MnFe₄ (space group #166); r²SCAN; E_form 0.17 eV atom⁻¹